Simulation summary

Crystal & Space group & System & Theory & Remark & Result \\
\hline
wurtzite AlN & P63mc & Zr on Al's site next to interstitial N, in its lowest form at each charge & r2SCAN meta-GGA & not checked against measurements & (0/2−) transition level above the valence band 3.76 eV; pressure coefficient of the (0/-2) transition level relative to the valence band maximum 0 meV/GPa; pressure coefficient of E$_{C}$ − ε(0/-2) 42 meV/GPa \\
Si-I & - & Ge–Si defect pair (Ge$_\text{Si}$–Si$_\text{i}$), total magnetic moment 0 μB for q = +2 and 1 μB for q = +1 & r2SCAN meta-GGA & one charge is never the lowest (negative U); this method missed its lab check & (2+/1+) double donor level above the valence band 0.43 eV; (2+/1+) double donor level below the conduction band 0.34 eV \\
an extra Ti atom in fluorosilicate glass (SiOF) with 7% F & - & mean over cells' lowest sites & r2SCAN meta-GGA & not checked against measurements; the glass is a bond-switching model & (3+/2+) triple donor level above the valence band 0.21 eV; (2+/1+) double donor level above the valence band 3.08 eV; (1+/0) donor level above the valence band 4.17 eV \\
intralayer Se interstitial in freestanding monolayer 2H-WSe$_{2}$ under 4% biaxial tensile strain & - & - & r²SCAN+rVV10 & the same atoms are lower as another defect; such values missed their lab check & (1+/0) donor level above the valence band 0.29 eV; (1+/0) donor level below the conduction band 0.82 eV \\
zinc-blende ZnSe & - & interstitial H atom (H$_\text{i}$), total magnetic moment 1 μB for q = 0 and 0 μB for q = -1 & DD-r²SCAN & one charge is never the lowest (negative U) & (0/1−) acceptor level above the valence band 1.37 eV; (0/1−) acceptor level below the conduction band 1.44 eV \\
alpha-quartz SiO2 & P3221 & Al on Si's site next to interstitial F, net spin 1 μB at charge -1 and 0 μB at charge -2 & r2SCAN meta-GGA & it has rearranged away from the named sites; the pair isn't bound at some charges; this method missed its lab check & (1−/2−) double acceptor level above the valence band 2.75 eV; (1−/2−) double acceptor level below the conduction band 3.85 eV \\
CaF$_{2}$ & Fm-3m, #225 & Br substituting for F (BrF) & G0W0 from r²SCAN + r²SCAN relaxation energies & a charge may not be stable; the host's gap may be too narrow; not converged with the cell's size; not checked against measurements & (1+/0) donor level above the valence band 3.08 eV \\
GaAl$_{7}$N$_{8}$ & Cm, #8 & Li substituting for Al (LiAl), ordered alloy, Wyckoff position 2a, coordinated by 4 N at an average distance of 1.90 Å & DD-RSH-CAM & - & (4+/1+) transition level above the valence band 0.42 eV; (4+/1+) transition level below the conduction band 5.57 eV; (1+/0) donor level above the valence band 0.94 eV; (1+/0) donor level below the conduction band 5.05 eV; (0/1−) acceptor level above the valence band 1.68 eV; (0/1−) acceptor level below the conduction band 4.31 eV \\
InAl$_{3}$As$_{4}$ & P-43m, #215 & vanadium substituting for In, ordered phase of the alloy & r²SCAN with HSE06 band edges & less sure for a partly filled d or f shell; this method missed its lab check & (0/1−) acceptor level above the valence band 1.70 eV; (0/1−) acceptor level below the conduction band 0.45 eV \\
Pt adsorbed on free-standing monolayer 1T-HfSe$_{2}$ & - & - & r²SCAN+rVV10 + spin-orbit coupling & depends on the cell's size; such values missed their lab check & (2+/1+) double donor level above the valence band -0.42 eV; (2+/1+) double donor level below the conduction band 1.20 eV; defect level ε(+2/+1) with respect to the vacuum level -6.13 eV; (1+/0) donor level above the valence band -0.61 eV; (1+/0) donor level below the conduction band 1.39 eV; defect level ε(+1/0) with respect to the vacuum level -6.33 eV \\
MgAl2O4 spinel & Fd-3m & interstitial Ar & HSE06 hybrid DFT & a lower state may be missing; the carriers may be the host's own; a charge may not be stable; the host's gap may be too narrow; this method missed its lab check & (2+/1+) double donor level above the valence band 2.68 eV; (2+/1+) double donor level below the conduction band 4.50 eV \\
sphalerite-type CdTe & - & Ru substituting for Cd (RuCd), spin-polarized, total moment 3 μB at charge state +1 and 4 μB at charge state 0, not the lowest-energy structure but a metastable one at charge state +1 & DD-r²SCAN & a lower electronic state was found & (1+/0) donor level above the valence band 0.22 eV; (1+/0) donor level below the conduction band 1.58 eV \\
wurtzite GaN & P6$_{3}$mc, #186 & Al–vacancy defect pair (AlGa–VN), total magnetic moment 1 μB for q = +2 and 0 μB for q = +1 & r2SCAN meta-GGA & one charge is never the lowest (negative U); the pair isn't bound at some charges; one charge would lose its carrier to a band; this method missed its lab check & (2+/1+) double donor level above the valence band -0.07 eV; (2+/1+) double donor level below the conduction band 2.44 eV \\
monoclinic HfO$_{2}$ & - & Sc–Cu defect pair (Sc$_\text{Hf}$–Cu$_\text{i}$), lowest-energy configuration for each charge state & r2SCAN meta-GGA & not checked against measurements & (1+/0) donor level above the valence band 2.09 eV; pressure coefficient of the (+1/0) transition level relative to the valence band maximum -5 meV/GPa; pressure coefficient of E$_{C}$ − ε(+1/0) 10 meV/GPa \\
α-quartz GeO2 & P3121 & Al on Ge's site next to Y on Ge's site, in its lowest form at each charge & DD-r²SCAN & not checked against measurements & (0/1−) acceptor level above the valence band 3.83 eV; pressure coefficient of the (0/-1) transition level relative to the valence band maximum 50 meV/GPa; pressure coefficient of E$_{C}$ − ε(0/-1) -3 meV/GPa \\
Al$_{8}$SbAs$_{7}$ & F-43m, #216 & Mg substituting for Al (MgAl), ordered alloy, 16e site, first shell of 3 As and 1 Sb atoms, mean neighbour distance 2.49 Å & HSE06 hybrid DFT & may be too deep; not checked against measurements & (0/1−) acceptor level above the valence band 0.39 eV; (0/1−) acceptor level below the conduction band 1.27 eV \\
corundum (Al$_{2}$O$_{3}$) & - & N–vacancy defect pair (NO–VO), spin-polarized, total moment 1 μB at charge state +2 and 0 μB at charge state +1, not the lowest-energy structure but a metastable one at charge state +2 & DD-r²SCAN & - & (2+/1+) double donor level above the valence band 2.85 eV; (2+/1+) double donor level below the conduction band 7.30 eV \\
rhombohedral MoS$_{2}$ & - & interstitial Li atom (Li$_\text{i}$) & DD-RSH-CAM + a hydrogenic model with r²SCAN's band mass & a lower state may be missing; this method missed its lab check & (1+/0) donor level above the valence band 1.25 eV; (1+/0) donor level below the conduction band 0.08 eV \\
MgO & Fm-3m, #225 & Cr substituting for Mg (CrMg), total magnetic moment 2 μB for q = +2 and 3 μB for q = +1 & HISS & this method missed its lab check & (2+/1+) double donor level above the valence band 0.76 eV; (2+/1+) double donor level below the conduction band 7.05 eV \\
beta-Ga$_{2}$O$_{3}$ & - & vacancy–H defect pair (Va$_\text{Ga}$–H$_\text{i}$), Ga site surrounded by 4 O atoms averaging 1.84 Å away, m$_{tot}$(q = 0) = 2 μB, m$_{tot}$(q = -1) = 1 μB, q = 0 not in its ground-state configuration & DD-r²SCAN & one charge is never the lowest (negative U); the spin is unsure & (0/1−) acceptor level above the valence band 1.78 eV; (0/1−) acceptor level below the conduction band 3.77 eV \\
Ga$_{3}$AlP$_{4}$ & P-43m, #215 & B substituting for P (BP), ordered phase of the alloy & r²SCAN with HSE06 band edges & - & (1−/2−) double acceptor level above the valence band 0.87 eV; (1−/2−) double acceptor level below the conduction band 1.42 eV \\
c-BN & - & native N interstitial (N$_\text{i}$), total magnetic moment 2 μB for q = +1 and 1 μB for q = 0 & HISS & this method missed its lab check & (1+/0) donor level above the valence band 2.19 eV; (1+/0) donor level below the conduction band 4.46 eV \\
zinc-blende GaAs & F-43m & vacancy of As next to interstitial H, net spin 0 μB at charge +2 and 1 μB at charge +1, in a metastable form at charge +1 & r2SCAN meta-GGA & one charge is never the lowest (negative U); this method missed its lab check & (2+/1+) double donor level above the valence band 0.52 eV; (2+/1+) double donor level below the conduction band 0.44 eV \\
Mo interstitial in a-Hf$_{2}$Si$_{2}$O$_{5}$N$_{2}$ & - & energetically preferred site of each cell, arithmetic mean over cells & PBEsol on r²SCAN geometries & not checked against measurements; a learned potential made the glass & (5+/4+) transition level above the valence band 0.33 eV; (4+/3+) transition level above the valence band 0.62 eV; (3+/2+) triple donor level above the valence band 1.36 eV \\
MgZn3Se4 & P-43m & interstitial Ta, an ordered alloy & r²SCAN with HSE06 band edges & a lower state may be missing; spin-orbit coupling matters here, and is left out; less sure for a partly filled d or f shell; a charge may not be stable; an unsure finite-size correction; the host's gap may be too narrow & (5+/4+) transition level above the valence band 0.01 eV; (5+/4+) transition level below the conduction band 2.63 eV; (4+/3+) transition level above the valence band 0.05 eV; (4+/3+) transition level below the conduction band 2.59 eV \\
InAlP$_{2}$ & P-4m2, #115 & Cu substituting for Al (CuAl) & HSE06 hybrid DFT & less sure for a partly filled d or f shell; this method missed its lab check & (1−/2−) double acceptor level above the valence band 1.05 eV; (1−/2−) double acceptor level below the conduction band 1.22 eV \\
ZnInGaO$_{4}$ & R3m, #160 & interstitial Co atom (Co$_\text{i}$) & r²SCAN with HSE06 band edges & a lower state may be missing; less sure for a partly filled d or f shell; the host's gap may be too narrow & (2+/1+) double donor level above the valence band 2.48 eV; (2+/1+) double donor level below the conduction band 0.55 eV \\
cubic La$_{2}$O$_{3}$ & - & interstitial Na atom (Na$_\text{i}$) & HSE06 hybrid DFT & r2SCAN misplaces the host's 4f levels; a lower state may be missing; a less sure level; may be too shallow; the host's gap may be too narrow; this method missed its lab check & (1+/0) donor level above the valence band 4.49 eV; (1+/0) donor level below the conduction band 0.45 eV \\
wurtzite CdSe & P63mc & interstitial Mn & r²SCAN+rVV10 with HSE06 band edges & a lower state may be missing; spin-orbit coupling matters here, and is left out; less sure for a partly filled d or f shell & (2+/1+) double donor level above the valence band 1.49 eV; (2+/1+) double donor level below the conduction band 0.09 eV \\
monoclinic ZrO$_{2}$ & - & N–Si defect pair (NO–SiZr), lowest-energy configuration for each charge state & DD-r²SCAN & not checked against measurements & (3+/2+) triple donor level above the valence band 2.42 eV; pressure coefficient of the (+3/+2) transition level relative to the valence band maximum 33 meV/GPa; pressure coefficient of E$_{C}$ − ε(+3/+2) -31 meV/GPa \\
cubic BAs & F-43m & Er on B's site & r²SCAN with HSE06 band edges & not converged with the cell's size; 4f levels left out & (2+/1+) double donor level above the valence band 0.32 eV; (2+/1+) double donor level below the conduction band 1.51 eV; (1+/0) donor level above the valence band 0.57 eV; (1+/0) donor level below the conduction band 1.26 eV \\
B-Nb$_{2}$O$_{5}$ & C2/c, #15 & Pb substituting for Nb (PbNb) & DD-RSH-CAM & spin-orbit coupling matters here, and is left out; this method missed its lab check & (1−/3−) transition level above the valence band 3.79 eV; (1−/3−) transition level below the conduction band 1.02 eV \\